Q: What does rev-vdW-DF2 give for W₂Sn₃S₃Se₇ [P3m1, trigonal]?
A: The density of electronic states g(E) within roughly 0.4 eV on either side of the Fermi level is 0.330 states/eV per atom.

Q: What does MACE-MPA-0 (machine-learned potential) give for WMnFeAl [F4̄3m, cubic]?
A: The min. optical phonon freq. at Γ (imag. as negative) is 164.1 cm^-1.

Q: What does DFT-HSE06 give for SbAs3Te6 [P21/m] (+2.4% biaxial strain in the (001) plane)?
A: The cell parameter a is 12.15 Å, the unit cell dimension b is 4.170 Å, the cell parameter along the c axis is 13.44 Å, the density is 5.683 g/cm³, the mean NN distance is 2.719 Å and the shortest bond length from Te to its first coordination sphere is 2.597 Å.

Q: What does mBEEF give for Hf₈Si [I4/mmm, tetragonal]?
A: The ΔE_f is -0.1 eV/atom.

Q: What does DFT-HSE06 give for Cr3Si-type Mo₃Sn?
A: The volume is 16 A^3/atom.

Task: estimate the DFT (LDA) result for Nb₃Pd₂ [I4/mmm, tetragonal].
Answer: computed bandgap energy 0.0 eV

Q: What does vdW-DF-cx give for Au2MgSiSeTe3 [P1]?
A: The conduction-band effective mass is 0.69 m0.

Q: What does rVV10 give for RbRhS₂ [R3̄m, rhombohedral] (remark: doubtful: it includes the strain energy of another functional's geometry)?
A: The ΔE_f is -0.9 eV/atom.